Computed values

MgFe<sub>4</sub>Sn<sub>6</sub> (space group No. 121), (100)-oriented surface, 9.8 Å thick
functional: PBEsol+DMFT
maximum PM-phase persistent d-shell moment: 2.317 μ_B
maximum equal-time d-shell moment: 2.584 μ_B

Hf<sub>2</sub>MnPd<sub>9</sub> (space group No. 123)
functional: PBEsol+DMFT
maximum PM-phase persistent d-shell moment: 4.154 μ_B
maximum equal-time d-shell moment: 4.225 μ_B